Zr$_3$N$_4$ (No. 220) by PBEsol → density 5.014 g/cm^3, mean distance to the closest neighbouring atom 2.065 Å, unit-cell parameter a 7.587 Å, average of the 4 shortest interatomic distances from the Zr site 2.065 Å; vs lab value: Zr3N4 (phase not stated): density 5.9 g/cm³
SnOS (No. 129) by PBE → density 5.478 g/cm^3, mean distance to the closest neighbouring atom 2.412 Å, unit-cell parameter a 3.572 Å, average of the 4 shortest interatomic distances from the Sn site 2.190 Å; vs lab value: SnOS (phase not stated): density 5.31 g/cm³ (experimental, not X-ray)
Sn$_6$C$_5$Ge (No. 146) by PBEsol → density 6.654 g/cm^3, mean distance to the closest neighbouring atom 2.221 Å, unit-cell parameter a 6.360 Å, cell length c 18.06 Å, average distance from the Sn site to the atoms in its nearest-neighbour shell 2.212 Å
Mg7ZnSe6Te2 (Amm2) by PBEsol → density 3.674 g/cm^3, mean distance to the closest neighbouring atom 2.570 Å, unit-cell parameter a 4.253 Å, lattice constant b 17.13 Å, cell length c 11.97 Å, average of the 4 shortest interatomic distances from the Zn site 2.485 Å
ReSSe (No. 187) by PBE+D3(BJ) → density 9.197 g/cm^3, mean distance to the closest neighbouring atom 2.466 Å, unit-cell parameter a 3.168 Å, cell length c 12.35 Å, average of the 6 shortest interatomic distances from the Re site 2.466 Å
rhombohedral Ba2 P1 S6 Ta1 (No. 148) by PBE → density 4.871 g/cm^3, mean distance to the closest neighbouring atom 2.596 Å, unit-cell parameter a 6.950 Å, cell length c 16.60 Å, average of the 6 shortest interatomic distances from the P site 2.458 Å
SbTaSe$_4$ (No. 65) by PBEsol → density 6.514 g/cm^3, mean distance to the closest neighbouring atom 2.587 Å, unit-cell parameter a 9.107 Å, lattice constant b 9.207 Å, cell length c 3.761 Å, average of the 6 shortest interatomic distances from the Sb site 2.787 Å
PtIrGeSi (No. 99) by PBEsol → density 13.83 g/cm^3, mean distance to the closest neighbouring atom 2.475 Å, unit-cell parameter a 3.402 Å, cell length c 5.061 Å, average of the 6 shortest interatomic distances from the Ir site 2.525 Å
Pb$_3$Zr$_2$HfO$_9$ (No. 6) by PBEsol → density 8.700 g/cm^3, mean distance to the closest neighbouring atom 2.096 Å, unit-cell parameter a 4.174 Å, lattice constant b 4.111 Å, cell length c 12.54 Å, interaxial angle β in the conventional cell 91.19 degrees
BaSrZrSnO6 (F-43m), +2% biaxial strain in the (001) plane by LDA → density 6.320 g/cm^3, mean distance to the closest neighbouring atom 2.214 Å, shortest Sn–neighbor distance in the first coordination shell 2.005 Å, longest Sn–X distance (X = first-shell neighbor) 2.075 Å, strain along the (001) plane normal -1.079 %
B$_3$As$_2$Sb (No. 8) by PBE → density 5.458 g/cm^3, mean distance to the closest neighbouring atom 2.111 Å, unit-cell parameter a 6.096 Å, lattice constant b 10.56 Å, cell length c 6.096 Å, interaxial angle β in the conventional cell 109.4 degrees
WSi (No. 65) by r²SCAN → density 12.29 g/cm^3, mean distance to the closest neighbouring atom 2.541 Å, unit-cell parameter a 3.262 Å, lattice constant b 4.504 Å, cell length c 3.897 Å, average of the 12 shortest interatomic distances from the W site 2.767 Å
TaVO5 (I4mm) by PBEsol → density 4.365 g/cm^3, mean distance to the closest neighbouring atom 1.797 Å, unit-cell parameter a 5.091 Å, cell length c 9.155 Å, average of the 5 shortest interatomic distances from the V site 1.790 Å
ZnSnO$_3$ (No. 155) by PBEsol → density 6.739 g/cm^3, mean distance to the closest neighbouring atom 2.033 Å, unit-cell parameter a 5.278 Å, cell length c 14.22 Å, average of the 6 shortest interatomic distances from the Sn site 2.092 Å
ZrGe3Si2N8 (C2) by PBEsol → density 5.053 g/cm^3, mean distance to the closest neighbouring atom 1.782 Å, unit-cell parameter a 9.662 Å, lattice constant b 6.686 Å, cell length c 6.604 Å, interaxial angle β in the conventional cell 132.7 degrees
Ru$_{11}$Ni (No. 25) by PBE → density 11.94 g/cm^3, mean distance to the closest neighbouring atom 2.634 Å, unit-cell parameter a 2.716 Å, lattice constant b 12.79 Å, cell length c 4.685 Å, average of the 12 shortest interatomic distances from the Ni site 2.665 Å
NiAl (No. 164) by PBEsol → density 5.624 g/cm^3, mean distance to the closest neighbouring atom 2.406 Å, unit-cell parameter a 2.719 Å, cell length c 7.904 Å, average of the 12 shortest interatomic distances from the Ni site 2.582 Å; vs lab value: NiAl (Pm-3m): density 5.86 g/cm³
Mo$_4$Te$_3$ (No. 166) by PBE+D3(BJ) → density 9.582 g/cm^3, mean distance to the closest neighbouring atom 2.663 Å, unit-cell parameter a 3.241 Å, cell length c 43.82 Å, average distance from the Te site to the atoms in its nearest-neighbour shell 2.761 Å
MgZn$_4$CdS$_6$ (No. 5) by PBEsol → density 3.961 g/cm^3, mean distance to the closest neighbouring atom 2.346 Å, unit-cell parameter a 12.26 Å, lattice constant b 5.510 Å, cell length c 7.721 Å, interaxial angle β in the conventional cell 108.3 degrees
HfW$_3$Ge$_2$Si$_6$ (No. 8) by PBEsol → density 10.07 g/cm^3, mean distance to the closest neighbouring atom 2.625 Å, unit-cell parameter a 8.043 Å, lattice constant b 4.635 Å, cell length c 9.235 Å, interaxial angle β in the conventional cell 90.03 degrees
ordered AlP$_{0.25}$As$_{0.75}$ (No. 9) by PBE → density 3.306 g/cm^3, mean distance to the closest neighbouring atom 2.433 Å, unit-cell parameter a 13.90 Å, lattice constant b 8.025 Å, cell length c 6.947 Å, interaxial angle β in the conventional cell 109.5 degrees
CoPt2Fe (R-3m) by PBEsol (remark: doubtful) → density 15.78 g/cm^3, mean distance to the closest neighbouring atom 2.635 Å, cell length c 25.72 Å, average of the 12 shortest interatomic distances from the Fe site 2.665 Å
Cu$_3$HgC (No. 221), +2.4% (001) biaxial strain by PBE → density 10.10 g/cm^3, mean distance to the closest neighbouring atom 2.177 Å, shortest Cu–neighbor distance in the first coordination shell 1.968 Å, longest Cu–X distance (X = first-shell neighbor) 2.052 Å, strain along the (001) plane normal -1.835 %
Ge$_2$Sb$_2$Se$_5$ (No. 8) by r²SCAN → density 5.348 g/cm^3, mean distance to the closest neighbouring atom 2.603 Å, unit-cell parameter a 13.02 Å, lattice constant b 5.707 Å, cell length c 9.222 Å, interaxial angle β in the conventional cell 134.8 degrees